Computed values

F₆NiRh [R3̄]; LDA; magnetic moment: 0.36 μB/atom
MnNi₄Pd [F4̄3m], ↑↑↓↓; HSE06; magnetic moment: 0.00 μB/atom